r2SCAN run on Co3InSn2 (P6/mmm) finished: number of electrons in occupied 5s states per Sn atom = 1.4, EF-referenced center of mass of the occupied Sn 5s partial DOS = -7.89 eV, number of electrons in occupied 5p states per Sn atom = 2.8, EF-referenced center of mass of the occupied Sn 5p partial DOS = -3.75 eV
r2SCAN run on Ga₂La₆Si (No. 71) finished: number of electrons in occupied 4p states per Ga atom = 2.1, EF-referenced center of mass of the occupied Ga 4p partial DOS = -1.21 eV, number of electrons in occupied 3p states per Si atom = 2.9, EF-referenced center of mass of the occupied Si 3p partial DOS = -1.83 eV